First-principles data

Fe4Pd4Ni5 (I4/m)
functional: DFT (PBEsol)
a: 9.351 Å
c-axis lattice parameter: 3.617 Å
ρ: 9.896 g/cc
mean nearest-neighbour (NN) spacing: 2.477 Å

NiGeO2 (P4/nmm)
functional: r2SCAN+rVV10
a: 3.607 Å
c-axis lattice parameter: 7.542 Å
ρ: 5.527 g/cc
mean nearest-neighbour (NN) spacing: 1.909 Å